DFT results

| formula | space group | case | theory | remark | result |
|---|---|---|---|---|---|
| Al occupying a Ru site at the coincidence-site-lattice Σ9 (221)[1$\bar{1}$0] symmetric tilt boundary in CsCl-type RuAl | - | one antisite atom per 0.80 nm² | RPBE | not checked against measurements | E$_{seg}$(free surface) − E$_{seg}$(interface) per antisite atom in the Rice-Wang model, with E$_{seg}$ negative if bound and the most stable site on either fracture surface -0.99 eV |
| the reaction Ru(tmm)* → Ru(CH2C(CH)CH2)* + H* on Ru(10-11) | - | tmm: trimethylenemethane | r²SCAN+rVV10//rev-vdW-DF2 | this method puts whole depositions too far uphill | reaction energy for separately adsorbed reactants and products -0.29 eV |
| Si2ON2 | Cmc21 | Pt on Si's site | r²SCAN with HSE06 band edges | a charge may not be stable; the carriers may be the host's own | maximum stable charge state, q$_{max}$ 2 e |
| Ga + Sb system (two neutral atoms in free space) | - | lowest electronic state found, unrestricted calculation | scalar-relativistic r²SCAN | - | ⟨S²⟩ at 0.7 Å 2.00; ⟨S²⟩ at 0.8 Å 0.00; ⟨S²⟩ at 0.9 Å 0.00; ⟨S²⟩ at 1 Å 0.00; ⟨S²⟩ at 1.1 Å 0.00; ⟨S²⟩ at 1.2 Å 0.00 |
| amorphous Zn2SiO4 | - | reaction Si-O + HF → Si-F + H-O of one molecule with one Si-O bond, at the bond with the lowest transition state found | r²SCAN+rVV10 | barely checked against measurements; a learned potential made the glass; probably about 0.2 eV too low, to judge by coupled cluster on molecules; the search is unsure in glasses with a metal; the molecule may have easier ways to react; a higher saddle may lie on the way; the molecule is no longer intact at the start | activation energy E$_a$ from the lowest-energy pre-reaction state at the bond 0.63 eV |
| amorphous SiOCN with 11% H (modelled as Si40O40N18C10H14) | - | one Xe atom | r²SCAN on r²SCAN+rVV10 geometries | not checked against measurements; the glass is a bond-switching model | insertion energy at the most favorable site (from the gas phase, negative when bound, median across 5 cells) -0.03 eV |
| gas-phase dissociative ionization e⁻ + AlMe2(O2CH) → AlMe2⁺ + O2CH + 2 e⁻ | - | - | ωB97M-V//ωB97X-D3(BJ) | not checked against measurements | reaction threshold energy from thermochemistry at 0 K 12.14 eV |
| magnesia | #225 | substitutional Bi on the Mg site (BiMg), in the q = +1 charge state | r2SCAN | - | isotropic on-site force constant of Bi 22.6 eV/Å² |
| the gas-phase reaction [AlCl2(OH)]2 → 2 AlCl2(OH) | - | - | ωB97M(2)//PBE0-D3(BJ) | not checked against measurements | ΔH$_{diss}$ at 298 K 260.4 kJ/mol |
| reaction Ti(N(CH3)2)(NH2)(Cp)* + H* → Ti(NH2)(Cp)* + HN(CH3)2* on N/Ti-terminated TiN(100) | - | - | rev-vdW-DF2 | this method missed its lab check; the saddle is only one stage's, and another may be higher; DFT didn't follow the whole path | E$_{act}$ vs. separately adsorbed reactants 1.40 eV |
| gas-phase dissociative ionization e⁻ + SnH2(NMe3) → SnH2 + NMe3⁺ + 2 e⁻ | - | - | CCSD(T)//ωB97X-D3(BJ) | not checked against measurements | reaction threshold energy from thermochemistry at 0 K 8.91 eV |
| gas-phase dissociation BMe2(NH2)⁺ → BMe(NH2) + CH3⁺ | - | - | ωB97M-V//ωB97X-D3(BJ) | not checked against measurements | 0 K dissociation energy 4.59 eV |
| third transition state in the aqueous cleavage of the Si-N bond of Si(NH2)2(OH)-NHSiH3 (a cluster model of silicon nitride) by two HF | - | 3 further explicit waters, etchant at 1 mol/L, its parts already together, associative path; at this point: Si-F forms | ωB97M-V/SMD//B3LYP-D4 | - | Si-N Wiberg bond order (bond to the leaving group) 0.78; IAO charge on the central Si atom 1.85 e; intrinsic atomic orbital (IAO) charge of the departing nitrogen -1.19 e; Wiberg index of the developing Si···F bond 0.07 |
| the gas-phase dissociation MgH(OEt)⁺ → Mg(OEt)⁺ + H | - | - | ωB97M-V//ωB97X-D3(BJ) | not checked against measurements | 0 K dissociation energy 1.36 eV |
| amorphous SiBCN with 8 at.% H (Si$_{28}$B$_{24}$N$_{54}$C$_8$H$_{10}$ model) | - | reaction B-N + NH3 → B-NH2 + H-N of one molecule with one B-N bond, at one representative 1.44 Å bond, attacked B coordinated to 2 N and 1 C, leaving N coordinated to 2 B and 1 Si at 98° and 129° to that bond | r²SCAN+rVV10 | barely checked against measurements; the glass is a bond-switching model; this glass's gap and easiest reactions may be those of defects; probably about 0.2 eV too low, to judge by coupled cluster on molecules; the attacked bond doesn't fully break | energy of the transition state with respect to the separated reactants (free molecule and glass) 0.91 eV; activation energy E$_a$ from the lowest-energy pre-reaction state at the bond 1.24 eV |
| a-Ta$_2$O$_5$ with an OH site density of 4.7 sites/nm² | - | reaction [C5H7O2]* + Hf(NMe2)4 → NMe2* + [C5H7O2]Hf(NMe2)3* (Hf(NMe2)4 = tetrakis(dimethylamido)hafnium) at a full inhibitor layer of acetylacetone (enol) (bound by Hacac + OH* → C5H7O2* + H2O; 3.1 per nm²), in-plane cell area 1.27 nm² | r²SCAN+rVV10 | an unconfirmed saddle; one patch of a glass that a learned potential made; the slab has a lower form | transition-state Hf–O distance (reacting atoms) 2.18 Å; transition-state N–Ta distance (reacting atoms) 2.05 Å; transition-state Hf–N distance (reacting atoms) 2.80 Å; transition-state O–Ta distance (reacting atoms) 3.39 Å |